First-principles data

Formula  Case  Theory  Remark  Result
O on an outer site of N in free-standing monolayer MoSi2N4  -  hybrid DFT (HSE06)  a carrier spreads over the cell; such sites, shapes and spins missed their lab check  net spin moment (charge 0) 1 μB; distance from the O atom to its nearest neighbour, Si (charge 0) 1.80 Å; Bader charge of the O atom (charge 0) -1.70 e
near-interface Si dangling bond backed by three N, Si3N4 on the polar faces of GaN  1.0 Å into the amorphous Si3N4 from interface 2, the N face, (000-1), of GaN against Si3N4  hybrid DFT (HSE06)  one site in one model  net spin moment (charge state -1) 0.00 μB; length of the Si atom's shortest bond, to N (charge state -1) 1.859 Å; intrinsic atomic orbital (IAO) charge of the Si atom (charge state -1) 0.66 e